| crystal | symmetry | theory | result |
|---|---|---|---|
| cadmium aluminum chloride (CdAlCl₅) | Immm | PET-MAD-S 1.6 (machine-learned potential) | cell volume per atom 24.7 Å³ per atom |
| CdAg₂SiSe₄ | Pmn2₁ | r2SCAN | hole effective mass (harmonic mean over directions) 0.749 m_0; median photon energy of the optical transitions 5.135 eV |